{"formula": "Ge2 Mo1 Si4 W2", "sg": "Cm", "case": "under uniaxial strain of -4.5% in the [010] direction, other dimensions fixed", "xc": "MACE-MPA-0 (machine-learned potential)", "E_strain [meV per atom]": 42.62, "uniaxial normal stress (compression negative) [GPa]": -21.88}
{"formula": "Li2 N2 Th1", "sg": "P-3", "case": "at a pressure of 6 GPa", "xc": "mBJ", "hole eff. mass (directional harmonic avg.) [m_e]": 0.999}
{"formula": "Ca1 O6 Sr1 Ta2", "sg": "Amm2", "case": "constrained to the SrCaRu2O6 lattice", "xc": "GGA-PBEsol", "N(E) within ~0.2 eV of E_F [states/eV per atom]": 0.245}
{"formula": "Bi1 Nb2 P1 S4", "sg": "P-3m1", "xc": "PET-OMAD-S (machine-learned potential)", "polycrystalline shear modulus in the Voigt-Reuss-Hill approximation [GPa]": 30.00, "VRH-averaged elastic modulus E [GPa]": 80.84, "C11 [GPa]": 141.3, "C12 [GPa]": 65.66, "C13 [GPa]": 37.82, "C33 [GPa]": 236.7}
{"formula": "C1 N4 Ti4 V1", "sg": "Immm", "xc": "rSCAN", "calculated VBM–CBM gap [eV]": 0.00}
{"formula": "NbP", "sg": "P63/mmc", "xc": "GGA-PBEsol", "heat of formation [eV/atom]": -0.87}
{"formula": "Al1 Ga1 N4 Y2", "sg": "Cmmm", "xc": "MACE-MPA-0+D3(BJ) (machine-learned potential)", "ΔE relative to the P2/m configuration [meV per atom]": 116.1}
{"formula": "L12 YAl3", "xc": "SevenNet-0 (machine-learned potential)", "polycrystalline shear modulus in the Voigt-Reuss-Hill approximation [GPa]": 31.05, "VRH-averaged elastic modulus E [GPa]": 82.13, "C11 [GPa]": 104.2, "C12 [GPa]": 63.67, "C44 [GPa]": 41.34, "Poisson's ratio ν_H in the Hill approximation": 0.323}
{"formula": "Ca2Mg4AsBi3", "sg": "Cm", "case": "+2.4% uniaxial strain along [001]", "xc": "SCAN", "electron band mass [m_e]": 0.06}
{"formula": "cubic LaFeO3", "xc": "HSEsol", "net magnetization [Bohr magnetons per atom]": 1.00, "experiment": "LaFeO3 (orthorhombic perovskite, Pnma): saturation moment per atom 0.0088 μB (single crystal, in a saturating field, weak ferromagnetic moment of canted antiferromagnet, bulk)"}
{"formula": "C3 Si1 Ta4", "sg": "P63/mmc", "xc": "rev-vdW-DF2", "remark": "doubtful: it includes the strain energy of another functional's geometry", "heat of formation [eV/atom]": -0.61}
{"formula": "Cd1 Hg2 S1 Te2", "sg": "P3m1", "xc": "r²SCAN", "C44 [GPa]": 11.95, "Poisson's ratio ν_H in the Hill approximation": 0.362, "v_L (polycrystal) [km/s]": 2.986, "S-wave velocity of the polycrystalline material [km/s]": 1.387, "Debye temperature from elastic constants [K]": 146.1}
{"formula": "Al4 Cu3 Ni1 Ti4", "sg": "Pm", "case": "+0.75% (001) biaxial strain", "xc": "GGA-PBE", "cell volume per atom [Å3/atom]": 14.8}
{"formula": "Mn3 Sn2 V3", "sg": "Pm", "case": "+2% [010] uniaxial strain", "xc": "MACE-MPA-0 (machine-learned potential)", "E_strain [meV per atom]": 2.725, "uniaxial normal stress (compression negative) [GPa]": 2.901}
{"formula": "orthorhombic Tl2Ba2CuO6", "sg": "Cmce", "case": "-0.8% (001) biaxial strain", "xc": "GGA-PBE", "calculated VBM–CBM gap [eV]": 0.00}
{"formula": "Ba3 Fe1 Sb3", "sg": "Cmce", "xc": "GGA-PBE", "largest local spin magnetic moment μ_spin [Bohr magnetons]": 2.960}